Simulation summary

DFT-PBEsol run on Si2GeP3, nanosheet (remark: doubtful: it includes the strain energy of another functional's geometry) finished: enthalpy of mixing from the two-dimensional end members GeP and SiP of the same structure type = 6.099 meV atom⁻¹